First-principles data

- amorphous In-Ga oxide (In:Ga = 1:1), Ga atom (neighbours O at 1.83, 1.83 and 1.86 Å; H at 1.56 Å; nearest metal Ga at 3.13 Å; 1.56 Å from the defect) at an O vacancy holding one H (charge +1; as H on metal; the missing O was bonded to 2 In and 2 Ga; nearest metals Ga at 1.6 Å, In at 2.2 Å, In at 2.3 Å, Ga at 2.6 Å and Ga at 3.6 Å): LAK ΔSCF on r2SCAN geometries (remark: not checked against measurements; a learned potential made the glass; without the cell's charged background, about 0.2 eV higher per unit of positive charge) Ga 2p BE shift vs. mean Ga BE of the defect-free film 0.03 eV
- non-crystalline In-Ga oxide of metal composition In:Ga = 1:5, Ga atom (with a share of the trapped electrons; neighbours O at 1.86, 1.91 and 1.96 Å; nearest metal Ga at 2.42 Å; 1.7 Å from the defect) at an O vacancy (charge 0; the missing O was bonded to 3 Ga; nearest metals Ga at 1.7 Å, Ga at 2.2 Å, Ga at 2.2 Å, Ga at 3.4 Å and Ga at 3.5 Å): HSE06 ΔSCF on r2SCAN geometries (remark: not checked against measurements; a learned potential made the glass; includes a lasting rearrangement of the glass) Ga 2p BE shift vs. mean Ga BE of the defect-free film -0.27 eV
- amorphous Ga-Zn oxide (Ga:Zn = 5:1), Ga atom (with a share of the trapped electrons; neighbours O at 1.87, 1.87 and 1.91 Å; nearest metal Ga at 2.41 Å; 1.45 Å from the defect) at an O vacancy (charge 0; the missing O was bonded to 2 Ga and 1 Zn; nearest metals Ga at 1.4 Å, Ga at 1.6 Å, Zn at 2.3 Å, Ga at 2.8 Å and Ga at 3.2 Å): r2SCAN ΔSCF (remark: not checked against measurements; a learned potential made the glass) Ga 2p BE shift vs. mean Ga BE of the defect-free film -0.34 eV